Calculated properties

ωB97M-V//ωB97X-D3(BJ) gives gaseous IrOI (name: iodooxoiridium) (remark: a ground state's spin is unsure; spin-contaminated) a proportion of Ir 5d character in the vertically ionised molecular orbital of 43 %, a proportion of Ir 6s character in the vertically ionised molecular orbital of 29 %, a proportion of O 2p character in the vertically ionised molecular orbital of 25 % and a r.m.s. radius of the orbital that loses an electron on vertical ionisation of 1.5 angstrom.
LAK ΔSCF on r2SCAN geometries gives an O atom (neighbours Ga at 1.95 Å (which has 5 O), Ga at 2.09 Å (5 O), In at 2.13 Å (4 O), In at 2.32 Å (6 O); 2.85 Å from the defect) at interstitial H (charge -1; as H on metal; nearest metals In at 1.8 Å, In at 2.6 Å, In at 3.2 Å, In at 3.4 Å and Ga at 3.4 Å) in a-InGaZnO (In:Ga:Zn = 1:2:1) (remark: not checked against measurements; a learned potential made the glass; usually not the lowest form at this charge; without the cell's charged background, about 0.2 eV higher per unit of positive charge) an O 1s core-level binding energy shift relative to the O average in the defect-free film of -0.13 eV.
HSE06 gives a vacancy of B next to interstitial H in h-BN (P63/mmc) (at the measured lattice, charge -1, spin 1/2, about C2v symmetry, nucleus: N with 2 B at 1.39 to 1.41 Å, with the most spin, mean of 2 alike) a p-orbital spin population in the atom's PAW sphere of 0.314 electrons.
ωB97M-V//ωB97X-D3(BJ) gives the metathesis reaction SiH₂Cl₂ + AlI₃ → SiHCl₂I + AlHI₂ in the gas phase (remark: not checked against measurements) an enthalpy of the singlet transition state relative to the separated reactants at 298 K of 75.0 kJ mol⁻¹.